[LAK on r2SCAN geometries] rhombohedral InGaZnO4 (R3m) with Y substituting for 25% of the Ga (3.1×10²¹ dopants per cm³), crystal with separate Ga and Zn layers, neutral dopants in a periodic supercell, undoped r2SCAN lattice parameters, without SOC (remark: the same calculation in HSE06 missed its lab check): calculated doping-induced change in the separation of the host-like conduction and valence band edges = 0.182 eV
[r2SCAN] B-substituted Si3Ge (P-4m2, 12.5% of the Ge sublattice, dopant concentration 1.5×10²¹ cm⁻³), ordered alloy, periodically repeated neutral dopants, lattice constants fixed at the undoped r2SCAN values, no SOC (remark: the same calculation in HSE06 missed its lab check): calculated doping-induced change in the separation of the host-like conduction and valence band edges = 0.008 eV